Simulation summary

Task: estimate the r²SCAN+rVV10 result for Hf2Zr2TiCrN6 (C2) (remark: not the ground state; doubtful: it includes the strain energy of another functional's geometry).
Answer: mixing enthalpy with respect to Imm2 HfZrTiN3 and Imm2 HfZrCrN3 15.82 meV atom⁻¹